Computed values

With DFT-r2SCAN, we obtain for Sc4MnZn (P-1) an electron occupation of the 3d subshell per scandium atom of 2.0, an occupied Sc 3d band center relative to the Fermi level of -1.13 eV, an electron occupation of the 3d subshell per manganese atom of 5.6, an occupied Mn 3d band center relative to the Fermi level of -2.88 eV, an electron occupation of the 3d subshell per zinc atom of 9.9 and an occupied Zn 3d band center relative to the Fermi level of -7.17 eV.
Calculations on Ruddlesden–Popper Li₂SrNb₂O₇ (#63) with DFT-r2SCAN yield an electron occupation of the 4d subshell per niobium atom of 2.5, a DOS-weighted average of E − E_VBM over occupied Nb 4d states of -3.64 eV, an electron occupation of the 2p subshell per oxygen atom of 5.0 and a DOS-weighted average of E − E_VBM over occupied O 2p states of -2.11 eV.
With r2SCAN+rVV10, we obtain for Tl2BaThI8 (P2/m) an electron occupation of the 5f subshell per thorium atom of 0.6, a DOS-weighted average of E − E_VBM over occupied Th 5f states of -1.43 eV, an electron occupation of the 5p subshell per iodine atom of 5.3 and a DOS-weighted average of E − E_VBM over occupied I 5p states of -1.63 eV.
With DFT-r2SCAN, we obtain for rhombohedral CrVSe₃ (#148) an electron occupation of the 3d subshell per chromium atom of 4.8, an occupied Cr 3d band center relative to the Fermi level of -2.46 eV, an electron occupation of the 3d subshell per vanadium atom of 3.7, an occupied V 3d band center relative to the Fermi level of -1.88 eV, an electron occupation of the 4p subshell per selenium atom of 4.6 and an occupied Se 4p band center relative to the Fermi level of -3.20 eV.
With DFT-r2SCAN, we obtain for Sr3Th3UN8 (R-3m) an electron occupation of the 6d subshell per thorium atom of 1.8, a DOS-weighted average of E − E_VBM over occupied Th 6d states of -2.14 eV, an electron occupation of the 5f subshell per thorium atom of 0.7, a DOS-weighted average of E − E_VBM over occupied Th 5f states of -1.30 eV, an electron occupation of the 6d subshell per uranium atom of 2.0 and a DOS-weighted average of E − E_VBM over occupied U 6d states of -2.48 eV.
Calculations on tetragonal WNi₂Ru (#123) with DFT-r2SCAN yield an electron occupation of the 5d subshell per tungsten atom of 4.9, an occupied W 5d band center relative to the Fermi level of -3.96 eV, an electron occupation of the 3d subshell per nickel atom of 8.8, an occupied Ni 3d band center relative to the Fermi level of -2.47 eV, an electron occupation of the 4d subshell per ruthenium atom of 7.4 and an occupied Ru 4d band center relative to the Fermi level of -3.50 eV.
Calculations on cubic Fr₂LiAcBr₆ (#225) with r2SCAN+rVV10 yield an electron occupation of the 6d subshell per actinium atom of 1.8, an electron occupation of the 5f subshell per actinium atom of 0.5, a DOS-weighted average of E − E_VBM over occupied Ac 5f states of -0.73 eV, an electron occupation of the 4p subshell per bromine atom of 5.5 and a DOS-weighted average of E − E_VBM over occupied Br 4p states of -0.98 eV.
Calculations on hexagonal Sr₂CaAg₆ (#191) with DFT-r2SCAN yield an electron occupation of the 4d subshell per silver atom of 9.9 and an occupied Ag 4d band center relative to the Fermi level of -4.92 eV.